crystal, system, theory, remark, "σ_ion (total, electron impact, 15 eV) [Å²]", "σ_ion (total, electron impact, 20 eV) [Å²]", "σ_ion (total, electron impact, 30 eV) [Å²]", "σ_ion (total, electron impact, 50 eV) [Å²]", "σ_ion (total, electron impact, 70 eV) [Å²]", "σ_ion (total, electron impact, 100 eV) [Å²]"
gaseous AlF3(CO), name: carbonyltrifluoroaluminium, binary-encounter-Bethe (BEB) theory on Hartree-Fock orbitals with an ωB97M-V threshold, not checked against measurements; its ionization threshold is unsure, 0.0283, 0.588, 2.88, 5.46, 6.60, 7.14
gaseous InFCl2, name: dichlorofluoroindium, binary-encounter-Bethe (BEB) theory on Hartree-Fock orbitals with an ωB97M-V threshold, not checked against measurements, 0.751, 2.97, 6.07, 9.02, 9.87, 9.90
gaseous SnF4(NH3), name: amminetetrafluorotin, binary-encounter-Bethe (BEB) theory on Hartree-Fock orbitals with an ωB97M-V threshold, not checked against measurements, 0.0771, 0.965, 3.86, 7.04, 8.38, 8.98
gaseous SeO2F2, name: difluorodioxoselenium, binary-encounter-Bethe (BEB) theory on Hartree-Fock orbitals with an ωB97M-V threshold, not checked against measurements, 0.0794, 0.743, 2.74, 5.11, 6.16, 6.64